compound & space group & system & functional & remark & result \\
\hline
hexagonal ordered SrZnGe₀.₅Sn₀.₅ & P6̄m2 & - & GGA-PBEsol & - & N(E) within ~0.2 eV of E_F 0.298 states/eV per atom; isotropic shear modulus μ (Hill approximation) 32.61 GPa; VRH-averaged elastic modulus E 79.12 GPa; elastic constant C11 113.2 GPa; elastic constant C12 28.03 GPa; elastic constant C13 27.29 GPa \\
Nb2WMoC4 & P3m1 & - & r²SCAN & - & N(E) within ~0.2 eV of E_F 0.425 states/eV per atom \\
Hf2NbWC4 & C2/m & - & TASK & - & N(E) within ~0.2 eV of E_F 0.294 states/eV per atom \\
(110)-oriented tetragonal W₂Rh₃Zn surface & P4/mmm & 7.8 Å film & HSE & - & N(E) within ~0.2 eV of E_F 0.520 states/eV per atom \\
VCu2 & P6/mmm & (10-10) surface, 10.7 Å film & HSE & - & N(E) within ~0.2 eV of E_F 0.452 states/eV per atom \\
Pd4Bi3 & I4/mmm & (101) surface, 3.5 Å film & r²SCAN & doubtful & N(E) within ~0.2 eV of E_F 0.518 states/eV per atom \\
(110)-oriented tetragonal Fe₄Ge surface & I4/m & 8.7 Å film & HSE & - & N(E) within ~0.2 eV of E_F 0.370 states/eV per atom; near-E_F spin polarization -20.34 %; largest local spin magnetic moment μ_spin 3.145 Bohr magnetons \\
(110)-oriented tetragonal WNi₂Cu surface & P4/mmm & 5.6 Å film & LDA & - & N(E) within ~0.2 eV of E_F 0.612 states/eV per atom \\